Computed values

Calculations on the gallium nitride/aluminum nitride heterojunction on a (101̄0) Al₀.₄₃₇₅Ga₀.₅₆₂₅N substrate with HSE06 with spin–orbit coupling (remark: this method failed a lab check: barrier for holes) yield a hole barrier from the first layer into the second of 0.885 eV. Experimentally, the interface of AlN with GaN (wurtzite) has a valence band offset of 0.7 eV (GaN's edge is the higher, X-ray photoemission).
Calculations on cubic MgPd (111) on trigonal palladium thiophosphate (0001) with r²SCAN+rVV10 (remark: this method failed a lab check: work of separation) yield a work of separation of 0.45 J/m².